{"compound": "gaseous BiMe", "system": "name: methylbismuth", "method": "ωB97X-D3(BJ)", "d(Bi–C) [angstrom]": 2.243}
{"compound": "aqueous Si-Ge scission with F⁻ as the etching species (Si(GeH3)F2-GeH3 cluster for SiGe)", "system": "plus 3 explicit H2O, etchant conc. 1 M, proceeding associatively", "method": "ωB97M-V/SMD//B3LYP-D4", "remark": "this method missed its lab check; no saddle was found, so a constrained structure stands in for it; in ωB97M-V/SMD it lies below a neighboring minimum, so is no barrier from that side", "G(TS3, Si-O forming) − G(separated reactants) at 25 °C [kJ/mol]": 23.8}
{"compound": "OH⁻-mediated Si–O bond scission in [SiF3–OB(OH)3]⁻ (borosilicate glass cluster model) in water", "system": "plus 3 explicit H2O, etchant conc. 1 M, proceeding associatively", "method": "r2SCAN-D4/SMD//B3LYP-D4", "remark": "this method missed its lab check; continuum solvation is poor at so high a charge", "Gibbs energy of activation at 25 °C taken as the largest increase from the reactants or any preceding minimum [kJ/mol]": 52.9, "lg(k/s⁻¹) per bond from Eyring theory at 25 °C and c(etchant) = 1 mol/L": 3.5}
{"compound": "bare Mo(110)", "system": "reaction Mo(PhEt)2 → C16H19Mo* + H* (by C-H scission; Mo(PhEt)2 = bis(ethylbenzene)molybdenum) at a full inhibitor layer of butanethiol (bound by BuSH → C4H9S* + ½ H2; 5.9 per nm²), less one molecule per cell,, 1.54 nm² cell", "method": "r2SCAN+rVV10", "remark": "an unconfirmed saddle", "transition-state Bader charge of the reacting C atom [e]": -0.22, "transition-state Bader charge of the reacting H atom [e]": -0.21}
{"compound": "β-Ga2O3", "space_group": "C2/m", "system": "Mn on Ga's site, on the Ga site with 6 O neighbours at a mean 2.00 Å, net spin 3 μB at charge +1 and 4 μB at charge 0", "method": "hybrid DFT (HSE06)", "(0/1+) thermodynamic transition level above the valence band edge [eV]": 2.12, "(0/1+) thermodynamic transition level below the conduction band edge [eV]": 2.09}
{"compound": "In-Ga-Zn oxide (amorphous, 1:4:1 metal atomic ratio)", "system": "O atom (bonded to 1 In and 2 Ga; 3.54 Å from the defect) at interstitial H (charge +1; as a hydroxyl; nearest metals Ga at 2.5 Å, Ga at 2.5 Å, Ga at 2.7 Å, Ga at 2.7 Å and Ga at 2.8 Å)", "method": "LAK on r2SCAN geometries", "remark": "such values missed their lab check; a learned potential made the glass", "¹⁷O C_Q [MHz]": 5.15}
{"compound": "the gas-phase dissociative electron attachment e⁻ + HNEtMe → CH2NHMe + CH3⁻", "system": "parent molecule: ethylmethylamine", "method": "r2SCAN-D4//ωB97X-D3(BJ)", "remark": "not checked against measurements", "thermodynamic threshold energy at 0 K [eV]": 3.23}
{"compound": "bare α-Al2O3(0001)", "system": "ordered monolayer of the carboxylic acid C7H6O2 (R-COOH → RCOO* + H*, R = phenyl, H* on a surface anion), 2.56 molecules per nm², 1 per cell", "method": "optB88-vdW on rev-vdW-DF2 geometries", "remark": "not checked against measurements", "monolayer formation energy per molecule from the uncoated substrate and the vapor (negative values favorable) [eV]": -2.81}
{"compound": "gas-phase dissociative electron attachment e⁻ + AlH2(NEtMe) → AlH(NEtMe)⁻ + H", "method": "CCSD(T)//ωB97X-D3(BJ)", "remark": "not checked against measurements", "thermodynamic threshold energy at 0 K [eV]": 2.53}
{"compound": "Si(111) capped by a monolayer of H, one on each topmost Si", "system": "etch step (*Si)3SiH + Cl2(g) → (*Si)3SiCl + HCl(g) (Cl2 replacing H), surface unit cell of 1.15 nm²", "method": "transition-state theory on HSE06-D3(BJ)//r2SCAN+rVV10 with a CCSD(T) cluster correction", "remark": "r2SCAN+rVV10 missed its lab check on barriers; a lower path may exist", "log10 of the rate of passing over the activation barrier in s⁻¹ per available site, gas reactant at 1 Torr, 25 °C": -7.3, "log10 of the rate of passing over the activation barrier in s⁻¹ per available site, gas reactant at 1 Torr, 250 °C": -2.8, "log10 of the rate of passing over the activation barrier in s⁻¹ per available site, gas reactant at 1 Torr, 600 °C": -0.3, "log10 k_ads→TS (s⁻¹) at 25 °C, adsorbed state as reactant": 0.3, "log10 k_ads→TS (s⁻¹) at 250 °C, adsorbed state as reactant": 5.6}
{"compound": "Si–H bond scission by OH⁻(aq) in the SiGe model cluster Si(GeH3)F2–H", "system": "plus 3 explicit H2O, etchant conc. 1 M, proceeding associatively", "method": "r2SCAN-D4/SMD//B3LYP-D4", "remark": "this method missed its lab check; no saddle was found, so a constrained structure stands in for it", "relative Gibbs energy of TS1 (Si-O bond forming and H transfer, 25 °C, separated reactants taken as zero) [kJ/mol]": 36.1}
{"compound": "InNi2Sc2", "space_group": "P4/mbm", "system": "cell and coordinates from the r²SCAN meta-GGA", "method": "HSE06 + Boltzmann transport with a constant mean free path", "remark": "not checked against measurements", "transverse orbital magnetoresistance Δρ/ρ at Bλ = 100 T nm (averaged over three axes) [%]": 1.8, "transverse orbital magnetoresistance Δρ/ρ at Bλ = 1000 T nm (averaged over three axes) [%]": 32, "orbital Δρ∥/ρ0 averaged over three axes at Bℓ = 100 T·nm [%]": 0.77, "orbital Δρ∥/ρ0 averaged over three axes at Bℓ = 1000 T·nm [%]": 9.5}
{"compound": "the reaction NiCp2(g) + SiH3N(CH3)2(g) → NiSi(s) + 2 CpH(g) + CH3NCH2(g) + H2(g)", "method": "ωB97M(2) with measured sublimation enthalpies and rev-vdW-DF2's formation energy of the solid", "remark": "the same calculation in ωB97M-V missed its lab check", "reaction enthalpy ΔH at T = 298 K [eV]": 0.39}
{"compound": "low-cristobalite SiO2 (101) facet terminated by single silanols at 4.9/nm²", "system": "W atom (in F4HOW; bonded to O and 4 F, and to O of the surface) of the adsorbed product of the step O-WF5* + H2O → O-WF4(OH)* + HF (earlier: WF6 binds at O-H and loses F as HF), surface coverage 0.61 nm⁻²", "method": "r2SCAN ΔSCF on r2SCAN+rVV10 geometries", "remark": "its lab check passed, but had no case like this; its calibration, in a metal, may not carry over; the product may have lower forms; less sure, as electrons probably drifted into a level that the hole pulls down; functionals disagree widely; less sure for a transition metal in a compound", "EB(W 4f7/2) (adsorbate-free surface E_vac = 0, calibrated to one experimental line) [eV]": 43.27}
{"compound": "bare RuAl(110)", "system": "surface Ru atom (bonded to 6 Al and 4 Ru, and to Br of the adsorbate; 0.1 Å above the adsorbate-free surface's top heavy atom; one of 2 alike) beside adsorbed atomic Br, coverage 1.00 per nm²", "method": "r2SCAN on r2SCAN+rVV10 geometries", "ground-state partial charge on Ru from Bader analysis [e]": -1.53, "QTAIM charge of Ru in the presence of the core hole, including the hole's charge [e]": -1.40}
{"compound": "single Ni dopant replacing a host atom 2.3 Å under the Pd(111) surface", "method": "RPBE on rescaled rev-vdW-DF2 geometries", "remark": "the same calculation in rev-vdW-DF2 missed its lab check on pure metals; magnetic, but relaxed without spin", "formation energy of substitutional Ni with respect to elemental solid Pd and ferromagnetic bulk Ni [eV]": 0.10}